Calculated properties

PdSe6I2, Bi incorporated on the Se sublattice (Bi_Se) (site 2 of 3) in a sheet, 1 in 24 by SOGGA (remark: doubtful: a missing or small moment may come from starting with too little spin, or none) → work function 4.8 eV